First-principles data

Pd2Al (#140); PBEsol+SOC; density of states within about 0.2 eV of the Fermi level: 0.368 states/eV per atom
Fe3Co (#71); r2SCAN meta-GGA; density of states within about 0.2 eV of the Fermi level: 0.368 states/eV per atom; mean Fermi velocity: 5.269 10⁵ m/s; spin polarisation near the Fermi level: -32.61 %; largest spin moment on one atom: 2.841 μB
Mg2LaPt (#63); PET-MAD-S 1.6 (machine-learned potential); volume: 23.3 Å³ per atom
B8P6SbAs (#38), -3.6% uniaxial strain along [001], other dimensions held; GLLB-SC; hole mass (harmonic mean over directions): 0.355 m_e